- Al1 As6 Ga3 In2 [C222, no. 21], under biaxial strain of +1.5% in the (001) plane: GW (G0W0 from HSE06) calculated electronic band gap 1.13 eV
- Hg4Zn4SeSTe6 [P1], +1.2% biaxial strain in the (001) plane: DFT-HSE06 calculated electronic band gap 0.59 eV